Compound & Symmetry & Functional & Remark & E$_{f}$ [eV/atom] \\
\hline
tetragonal Be1 Ge1 P4 Sn1 Zn1 & I4̄ & DFT (PBEsol) & - & -0.21 \\
Mg$_{2}$LaPd & Cmcm & r2SCAN+SOC & doubtful: it includes the strain energy of another functional's geometry & -0.54 \\
Ru$_{3}$Pt$_{2}$Ni & P3m1 & DFT (r2SCAN) & - & 0.08 \\
Ti6In2O & Fm-3m & hybrid DFT (HSE06) & doubtful: it includes the strain energy of another functional's geometry & -0.77 \\